Within r2SCAN+rVV10, rhombohedral TiMoC₂ (101̄0) (space group No. 166) (film 5.3 angstroms in thickness) is found to have a density of states within about 0.2 eV of the Fermi energy of 0.493 states/eV per atom.

Au substituting for Zn in ilmenite-type ZnSiO3 (space group R-3) (1 in 8) was studied in mBJ, where its calculated maximum gap around the Fermi energy equals 3.066 eV and its calculated energy of the lowest unoccupied state relative to the highest occupied state equals 0.000 eV.

The (100) surface of Na2UO4 (space group Pbam) (5.7 Å film) was studied in r²SCAN, where its electron affinity equals 3.42 eV.

rhombohedral iridium (space group No. 166) was studied in vdW-DF-C09, where its density of states within about 0.2 eV of the Fermi energy equals 1.058 states/eV per atom and its average v_F equals 5.446 10⁵ m/s.

AgAlSSe (space group Cc) was studied in PET-OMat-S (machine-learned potential), where its bulk modulus equals 57 GPa.

Within HSE06+D3(BJ), triclinic hafnium tetraiodide (space group No. 2) is found to have a calculated maximum gap around the Fermi energy of 2.989 eV and a calculated energy of the lowest unoccupied state relative to the highest occupied state of 2.989 eV.

O substituting for Cl (site 3 of 3) in TiN3Cl3 (space group P-1) (16.7% O) was studied in MN15, where its calculated energy of the lowest unoccupied state relative to the highest occupied state equals 2.932 eV, its net spin magnetisation per cell equals 1 μ_B and its maximum site-projected spin moment equals 0.410 μ_B.

A silicon dopant on an aluminum site (site 2 of 2) in monoclinic Ga₃Al₂P₂As₃ (space group No. 8) (1 out of 6) was studied in GGA-PBEsol, where its substitutional energy equals 1.64 eV.

tetragonal Ru₅Pt₄ (110) (space group No. 139) (film 11.5 angstroms in thickness) was studied in r²SCAN, where its vacuum work function equals 5.22 eV.

tetragonal YCo₂Si₂ (100) (space group No. 139) (film 7.7 angstroms in thickness) was studied in LDA, where its vacuum work function equals 4.50 eV.

A copper dopant on a silver site (next to 5 Ag, 4 Au and 3 In) in monoclinic Au₂Ag₃In₂ (space group No. 12) (1 out of 12) was studied in r²SCAN, where its density of states within about 0.4 eV of the Fermi energy equals 0.252 states/eV per atom.

Within r²SCAN, tetragonal TiTaN (space group No. 129) is found to have a density of states within about 0.4 eV of the Fermi energy of 0.458 states/eV per atom.